DFT results

Task: estimate the N12-SX result for an O_i^{×} center in ordered Cd0.5Zn0.5O (I-42d, tetragonal) (32-atom cell).
Answer: theoretical maximum bandgap in the neighbourhood of the Fermi energy 1.751 eV and theoretical HOMO-LUMO gap 1.751 eV

Task: estimate the PET-MAD-S 1.6 (machine-learned potential) result for BaSrCd2Sb2Br2 (P2/m).
Answer: B_0 24 GPa

Task: estimate the OFR2 result for Ga1 Pd1 Zr2 (P4/mmm, tetragonal) (remark: doubtful: it includes the strain energy of another functional's geometry).
Answer: E_form -0.59 eV/atom

Q: What does DFT-PBEsol give for a (1 0 0)-oriented surface of As1 Cu1 Pd6 (I4/mmm, tetragonal) (8.1 Å film)?
A: The E_surf is 1.56 J/m2.

Task: estimate the DFT-PBEsol result for a S_i^{×} center in Mg1 S2 Sc1 (R-3m, rhombohedral) (28-atom cell).
Answer: DOS near E_F (about ±0.4 eV) 0.347 states/eV per atom

Q: What does DFT (LDA) give for a Sn_P center (site 2 of 2) in Al7 As3 P4 (C2, monoclinic) (1 in 8) (remark: doubtful)?
A: The total spin moment m_s of the cell is 0.000 μ_B and the maximum spin magnetic moment on a single atom is 0.000 μ_B.

Task: estimate the MGGAC result for TiCu7Al5 (C2).
Answer: DOS near E_F (about ±0.4 eV) 0.331 states/eV per atom

Q: What does DFT-HSE06 give for a Fe_Pt center in Ga8 Ge1 Pt6 (R-3, rhombohedral) (1 in 12)?
A: The energy of substitution is 2.92 eV.

Task: estimate the DFT-PBEsol result for a (110) film of NaBa2RuO6 (about 12 Å thick, with S for the outermost O).
Answer: DOS near E_F (about ±0.2 eV) 0.507 states/eV per atom, spin polarization P close to the Fermi level 85.14 % and maximum spin magnetic moment on a single atom 1.132 μ_B

Task: estimate the DD-r²SCANH result for CsRbPdS2 (Imm2).
Answer: theoretical maximum bandgap in the neighbourhood of the Fermi energy 2.680 eV and theoretical HOMO-LUMO gap 2.680 eV

Task: estimate the PET-MAD-S 1.6 (machine-learned potential) result for a Ga_Sb^{×} center in As1 B1 Ga1 Sb1 (Pmm2, orthorhombic) (32-atom cell, from the pure elements).
Answer: energy of formation -0.19 eV

Q: What does DFT-HSE06 give for the (001) surface of La2AsSe (I41/amd) (12.1 Å film) (remark: doubtful)?
A: The workfunction is 2.58 eV.